At the GGA-PBEsol level, the band of the torsion of OH bonded to Si (one mode per cell) at the reacting site before the step Zn-O-H* + HfCl4 → Zn-O-HfCl3* + HCl (earlier: ZnMe2 binds at O-H and loses Me as CH4, then H2O replaces the grafted group's Me with OH, releasing CH4) on alpha-cristobalite SiO$_{2}$ (101) surface carrying 4.9 × 10¹⁴ single silanols/cm² (1.6 nm² supercell) (remark: such values missed their lab check in r2SCAN+rVV10) shows a harmonic wavenumber of 1021 cm-1.